Calculated properties

When the Ti-In compound Ti₅In₄ (space group I4/mmm) (+6.75% [100]/[001] shear strain) is calculated with r2SCAN, the mean distance to the nearest neighbour is 2.804 Å, the shortest distance from In to its first shell of neighbours is 2.843 Å and the longest distance from In to its first shell of neighbours is 3.467 Å.
When Nb2Co8NiGa (space group P3m1) is calculated with TM, the density of states within about 0.4 eV of the Fermi level is 1.230 states/eV per atom, the spin polarisation near the Fermi level is -29.02 % and the largest spin moment on one atom is 1.571 μB.
When V4RhPt (space group F-43m) is calculated with r2SCAN, the lattice constant a is 6.844 Å, the density is 10.39 g/cm³, the mean distance to the nearest neighbour is 2.554 Å, the shortest distance from Rh to its first shell of neighbours is 2.837 Å and the longest distance from Rh to its first shell of neighbours is 2.964 Å.
We ran AM05 on strontium aluminum bromide (SrAlBr₆) (space group Fm3̄m) and found that its lowest optical phonon at the zone centre (negative if imaginary) is -29.61 cm⁻¹.